DFT results

PBEsol predicts that Ni9Co2As (P4/mmm) has a volume of 10.6 Å³ per atom. HSE06 gives LaCdPO (R-3m) a calculated smallest direct gap of 2.224 eV. MACE-MPA-0 (machine-learned potential) gives Y2Si2Se7 (C2/m) (remark: without LO-TO splitting) a highest zone-center phonon of 342 cm⁻¹. PET-OMAD-S (machine-learned potential) gives ordered Mg0.5Cd0.5S (P3m1) (-1% biaxial strain in the (10-10) plane) a volume of 23.4 Å³ per atom.